Q: What does SOGGA give for Co5 Ni4 Rh2 Ru1 (Cm) (remark: doubtful: it includes the strain energy of another functional's geometry)?
A: The energy of mixing ΔE_mix (reference states: RhCo₃Ni₂ and RhRu₃Ni₂, both in space group Amm2) is 26.63 meV per atom.